Calculated properties

When MnSb4O12 in P1 is calculated with r2SCAN+U, the Mn spin moment magnitude (with SOC) is 2.55 Bohr magnetons.
When Ti2CrIr2AgAl2 in P-4m2 is calculated with r2SCAN + spin-orbit coupling, the magnetocrystalline anisotropy constant is 0.29 MJ/m³, the MAE is 0.21 meV per magnetic atom and the spin magnetization is 0.14 T.
We ran r2SCAN+U on Cs3MnF6 in I4/mmm and found that its 5p-projected electron count per Cs site in the occupied bands is 6.0, its occupied Cs 5p band center relative to the valence band maximum is -7.51 eV, its 3d-projected electron count per Mn site in the occupied bands is 4.8, its occupied Mn 3d band center relative to the valence band maximum is -3.87 eV, its 2p-projected electron count per F site in the occupied bands is 5.7 and its occupied F 2p band center relative to the valence band maximum is -3.65 eV.
We ran r2SCAN on YCoZn in C2/m and found that its average partial charge on yttrium by Bader partitioning is 1.59 e, its average partial charge on cobalt by Bader partitioning is -0.93 e and its average partial charge on zinc by Bader partitioning is -0.66 e.
We ran r2SCAN on ordered Zr0.5Ti0.5Cu2 in P4/mmm and found that its volume-normalised absorption cross-section of a small spherical particle in water over 400–700 nm is 15 μm²/μm³ and its volume-normalised absorption cross-section of a small spherical particle in water over 700–1350 nm is 4.6 μm²/μm³.
We ran r2SCAN on Hf3Zr2Mn in Cmmm and found that its 11 component of the elastic stiffness tensor in Voigt notation is 203 GPa, its 12 component of the elastic stiffness tensor in Voigt notation is 71.2 GPa, its 13 component of the elastic stiffness tensor in Voigt notation is 69.4 GPa, its 22 component of the elastic stiffness tensor in Voigt notation is 199 GPa, its 23 component of the elastic stiffness tensor in Voigt notation is 68.0 GPa and its 33 component of the elastic stiffness tensor in Voigt notation is 219 GPa.
When Nb2Fe3Co in P63/mmc is calculated with r2SCAN, the 11 component of the elastic stiffness tensor in Voigt notation is 260 GPa, the 12 component of the elastic stiffness tensor in Voigt notation is 105 GPa, the 13 component of the elastic stiffness tensor in Voigt notation is 96.2 GPa, the 33 component of the elastic stiffness tensor in Voigt notation is 324 GPa and the 44 component of the elastic stiffness tensor in Voigt notation is 72.9 GPa.
When Li4PmTb3Te8 in R-3m is calculated with HSE06 (remark: 4f levels left out), the calculated bandgap energy is 1.44 eV.